Simulation summary

We ran r2SCAN meta-GGA on a (110) slab of RuCo2Al (roughly 8 Å in thickness, outermost Al sites occupied by Ti) (remark: doubtful) and found that its electronic DOS in a window of about ±0.2 eV centered on the Fermi energy is 0.467 states/eV per atom, its spin polarisation of the electronic states near the Fermi level is -3.28 % and its maximum spin magnetic moment on a single atom is 1.677 Bohr magnetons. When a (001) slab of Au2Cu13 in P-1, No. 2 (11.0 Å slab) is calculated with r2SCAN meta-GGA, the calculated energy band gap is 0.00 eV. We ran DFT (PBEsol) on Ca4MgAg3 in P4/mmm, No. 123 and found that its electronic DOS in a window of about ±0.4 eV centered on the Fermi energy is 0.728 states/eV per atom. When a neutral silicon monovacancy (VSi) in HfTa3Si2 in Fmm2, No. 42 (36 atoms per supercell) is calculated with r2SCAN meta-GGA, the electronic DOS in a window of about ±0.4 eV centered on the Fermi energy is 0.584 states/eV per atom. We ran r2SCAN meta-GGA on a neutral palladium-on-silicon antisite (PdSi) (5-fold site) in ZrPd2Si2 in Cmc21, No. 36 (30 atoms per supercell) and found that its average outward breathing displacement of the defect's nearest neighbours is 0.128 Å and its maximum host-atom displacement is 0.332 Å. We ran PBEsol+DMFT on V8Ga2C3N3 in P-3m1, No. 164 and found that its maximum dynamically screened moment of a d shell in the paramagnetic state is 0.400 Bohr magnetons and its maximum instantaneous local moment of a d shell is 1.833 Bohr magnetons. We ran DFT (PBEsol) on a neutral cesium monovacancy (VCs) (site 1 of 2) in ordered Cs0.75K0.25Cl in Cmmm, No. 65 (supercell size: 32 atoms, reference: pure elements) and found that its formation enthalpy is 4.99 eV. We ran r²SCAN+SOC on a neutral titanium-on-niobium antisite (TiNb) (site 2 of 3) in Zr2TiNb3N6 in P3m1, No. 156 (48 atoms per supercell) and found that its electronic DOS in a window of about ±0.4 eV centered on the Fermi energy is 0.364 states/eV per atom. We ran HSE06 hybrid DFT on ordered Cs0.5K0.5CdP in P-3m1, No. 164 and found that its a-axis lattice constant is 4.422 Å, its lattice parameter c is 10.83 Å, its calculated density is 4.155 g cm⁻³, its mean nearest-neighbour (NN) spacing is 2.940 Å and its shortest nearest-neighbor distance is 2.553 Å. We ran SOGGA on Ba2Sr2Bi2S in I4/mmm, No. 139 and found that its average volume per atom is 38.6 Å³ per atom. When SrAs2SeS3 in P1 is calculated with HSE06 hybrid DFT, the formation energy per atom is -0.72 eV atom⁻¹. We ran DFT (PBEsol) on Ta2PtAl3 in P63/mmc, No. 194 and found that its elastic stiffness constant C33 is 373.4 GPa, its elastic stiffness constant C44 is 111.5 GPa, its Poisson's ratio νH in the Hill approximation is 0.249, its vL (polycrystal) is 5.452 km s⁻¹, its shear sound speed (polycrystalline) is 3.150 km s⁻¹ and its θD^el is 419.8 K.